| Crystal | Space group | System | Functional | Remark | Result |
|---|---|---|---|---|---|
| MnNiN | P21212 | 2 + 2 superlattice | PBEsol | - | crystallographic density D_x 7.651 g/cm3; average nearest-neighbour interatomic distance 1.875 Å; lattice parameter a 4.294 Å; b-axis lattice constant 4.677 Å; cell length c 5.517 Å; Mn–neighbour distance averaged over the 3 closest atoms 1.883 Å |
| TaWN | P4/nmm | - | mBEEF | doubtful: it includes the strain energy of another functional's geometry | ΔE_f -0.69 eV/atom |
| RbScSeS | Pc | 2/2 superlattice | PET-OMAD-S (machine-learned potential) | - | ΔE_f -1.68 eV/atom |
| AlGaS2Te | Pmm2 | 2/2 superlattice | PET-OMat-S (machine-learned potential) | - | ΔE_f -0.73 eV/atom |
| LaGaTe2 | Pmn2_1 | - | HSE06 | - | median of the energy distribution of optical transitions 3.748 eV |
| ordered Mg0.5Zn0.5O | P3m1 | 3/3 superlattice | PBEsol | - | Voigt–Reuss–Hill shear modulus 43.33 GPa; aggregate Young's modulus Y (VRH) 117.1 GPa; VRH Poisson's ratio 0.351; v_L (polycrystal) 6.649 km s⁻¹; speed of sound (shear waves, polycrystal) 3.186 km s⁻¹; Θ_D (elastic) 468.0 K |
| NbAg | Cmme | - | PBEsol | - | atomic volume 17.0 Å³/atom |
| Po2Bi2S | - | two-dimensional (2D) nanosheet, double layer, interlayer rotation 180°, Po–Po eclipsed across the interface | rev-vdW-DF2 | - | E_vac − E_CBM 4.58 eV |
| CoNiGa2 | P4/mmm | 1/1 superlattice | HSE06 | - | DOS near E_F (about ±0.4 eV) 0.219 states/eV per atom |
| CaLaCuSe3 | P21/m | - | r²SCAN | - | conduction-band effective mass 0.54 m_0 |
| Ti4Ga2GeC | P-3m1 | 1/1 superlattice | SevenNet-0 (machine-learned potential) | - | Θ_D (elastic) 362.7 K |
| BaPt2Ag2Au | Cccm | - | PET-OMAD-S (machine-learned potential) | - | Θ_D (elastic) 218.7 K |
| LaFI2 | - | sheet | HSE12 | - | calculated minimum direct band gap 4.154 eV |
| YCoFeSi2 | I-4m2 | - | r2SCAN-L | - | DOS near E_F (about ±0.4 eV) 0.539 states/eV per atom |
| Cs2BaSrSb2 | Pccm | 1/1 superlattice | HSE06 | - | directionally averaged hole effective mass (harmonic mean) 1.023 m_0 |
| MgZnC | P4/mmm | 2/2 superlattice | PBEsol | - | atomic volume 12.2 Å³/atom |
| PtAuAg2 | R3m | - | LDA | - | DOS near E_F (about ±0.4 eV) 0.371 states/eV per atom |
| LaCuAuGe2 | I-4m2 | - | HSE06 | - | atomic volume 19.5 Å³/atom |
| CdHgOTe | P-4 | 2 + 2 superlattice | SevenNet-l3i5 (machine-learned potential) | doubtful: it relaxed to a cell whose proportions differ from the given one's by over 8% | ΔE_f -0.40 eV/atom |
| Co2HfSi2 | I4/mmm | - | PBEsol | - | ΔE_f -0.84 eV/atom |
| LaAuO2 | P2/c | - | HSE06 | - | calculated band-gap energy 2.11 eV |
| Zr2Mn2GaGeC2 | P-6m2 | 1 + 1 superlattice | MS1 | - | magnetic moment 0.36 μB per atom |
| YPd2SiP | I4mm | - | LAK | - | DOS near E_F (about ±0.4 eV) 0.352 states/eV per atom |
| TaNbCSe2 | - | sheet | r2SCAN+rVV10 | doubtful | DOS near E_F (about ±0.2 eV) 0.226 states/eV per atom |
| Pd2Si | Fm-3m | - | AM05 | - | DOS near E_F (about ±0.4 eV) 0.475 states/eV per atom |
| Al2Ga2N2PAs | Amm2 | 1/1 superlattice | PBEsol | doubtful | n(193 nm) 2.094 |
| Cu2InAlS2TeSe | P1 | 3/3 superlattice | r²SCAN | - | conduction-band effective mass 0.15 m_0 |
| Co2NiPtCu6 | Pm | - | PBEsol | - | atomic volume 11.5 Å³/atom |
| Pt6AgAu | P4/mmm | 1 + 1 superlattice | PBEsol | - | atomic volume 15.4 Å³/atom |
| KRbGd2Se2S2 | P2/m | 1/1 superlattice | MACE-MPA-0 (machine-learned potential) | - | Θ_D (elastic) 234.7 K |
| Na2SrSeS | P-3m1 | 4 + 4 superlattice | SOGGA | - | directionally averaged hole effective mass (harmonic mean) 0.765 m_0 |
| In3Ga3As2Sb4 | C222 | 1/1 superlattice | HSE06 | - | atomic volume 23.7 Å³/atom |